r²SCAN gives bismuth substituting for tellurium (site 3 of 4) in TaMo$_{3}$S$_{4}$Te$_{4}$ [Pm, no. 6] (1 of 8 replaced) an electronic DOS in a window of about ±0.4 eV centered on the Fermi energy of 0.272 states/eV per atom.
r²SCAN gives a (001)-oriented slab of SrNi$_{2}$Ga$_{2}$ (~9 Å thick, indexed on the ordered crystal's axes, outermost Ni replaced by Pt) an E$_{vac}$ − E$_{F}$ of 3.9 eV.
MACE-MPA-0 (machine-learned potential) gives Y$_{2}$Ni$_{2}$Sn [Immm, no. 71] an E$_{f}$ of -0.6 eV/atom.
rev-vdW-DF2 predicts that the (10-10) surface plane of HgPo (mercury polonide) [P3$_{1}$21, no. 152] (9.3 Å thick film) (remark: doubtful: it includes the strain energy of another functional's geometry) has a surface energy of 0.5 J/m2.
HSE gives the (001) surface of SrOsO3 [C2/m] (12.3 Å film) (remark: doubtful: it includes the strain energy of another functional's geometry) a surface energy of 0.7 J/m2.
HSE gives aluminum substituting for beryllium in Fr$_{2}$BeSe$_{2}$ [Ibam, no. 72] (1 of 6 replaced) a calculated widest DOS gap near the Fermi level E$_{F}$ of 2.454 eV and a calculated E$_{LUMO}$ − E$_{HOMO}$ of 0.000 eV.
HSE gives a (110)-oriented slab of ScAuAgGa (thickness ≈ 9 Å) an E$_{vac}$ − E$_{F}$ of 4.0 eV.
r²SCAN predicts that a sheet of ScPS4 has an electron affinity of 4.5 eV.
PET-OMat-S+D3(BJ) (machine-learned potential) predicts that YClBr2 [C2/m] has an E$_{f}$ of -2.3 eV/atom.
r²SCAN predicts that Mg$_{6}$Bi$_{2}$N [Fm-3m, no. 225] has a cell length a of 9.012 Å, a crystal density of 5.244 g/cm^3, an average nearest-neighbor distance of 2.406 Å and a closest atom–atom distance of 2.182 Å.
r²SCAN predicts that the (110) surface plane of RuIr$_{2}$Co [P4/mmm, no. 123] (7.5 Å thick film) (remark: doubtful) has a calculated VBM–CBM gap of 0.0 eV.
rMS-RPBEl predicts that Cu substituting for Mg in BaMg2FeH8 [P-3m1] (1 in 6) has a net spin magnetic moment per cell of 1 μB and a highest spin moment of any atom of 0.296 μB.
PET-OMat-S (machine-learned potential) gives Fe2Co5Si [Pbam] a frequency of the lowest Γ-point optical mode (negative values denote imaginary frequencies) of 79.58 cm⁻¹.
HSE gives the (110) surface plane of zircon-type LuCrO$_{4}$ (4.9 Å thick film) a VBM depth below vacuum of 7.1 eV.
GGA-PBEsol predicts that Y4SiPTe2 [P2/m] has an electronic DOS in a window of about ±0.4 eV centered on the Fermi energy of 0.283 states/eV per atom.
HSE gives CdHg$_{2}$S$_{3}$ [I-4m2, no. 119] a calculated direct band gap of 0.901 eV.
SevenNet-0 (machine-learned potential) gives V$_{5}$CrPd$_{2}$ [P-4m2, no. 115] a volume per atom of 14 Å³ per atom.
r²SCAN gives a (010)-oriented slab of Ir$_{2}$MnTe$_{6}$ (~8 Å thick, indexed on the ordered crystal's axes, outermost Ir replaced by Ru) a calculated VBM–CBM gap of 0.0 eV.
GGA-PBEsol predicts that Ni substituting for Fe (site 2 of 3) in Fe3Co [C2/m] (1 in 24) has an electronic DOS in a window of about ±0.4 eV centered on the Fermi energy of 0.807 states/eV per atom, a spin polarisation near the Fermi level of -5.76 %, a net spin magnetic moment per cell of 70.68 μB and a highest spin moment of any atom of 2.588 μB.
rev-vdW-DF2 gives Ag$_{3}$PdZn$_{2}$Si$_{4}$ [C2, no. 5] an electronic DOS in a window of about ±0.4 eV centered on the Fermi energy of 0.306 states/eV per atom.
MS0 predicts that Ge substituting for Al (site 2 of 3) in SrGa2Al6 [P4/mmm] (1 in 24) (remark: doubtful: it includes the strain energy of another functional's geometry) has a substitution energy of 0.2 eV.
GGA-PBEsol gives the (10-10) surface plane of ZrPdSi [P-62m, no. 189] (5.7 Å thick film) a surface energy of 2.5 J/m2.
r²SCAN gives lithium substituting for iridium in IrSn [P-3m1, no. 164] (1 of 18 replaced) a cell length a of 3.999 Å, a cell length c of 5.628 Å, a mean dopant-site bond length (CN = 8) of 2.795 Å and a volume change per atom of 0.371 %.
r²SCAN predicts that InGa$_{3}$AsBiSb$_{2}$ [Fmm2, no. 42] has a crystal density of 5.989 g/cm^3, an average nearest-neighbor distance of 2.642 Å, a cell length a of 8.713 Å, a cell length b of 8.731 Å, a cell length c of 24.82 Å and an average distance from Sb to its 4 nearest neighbors of 2.708 Å.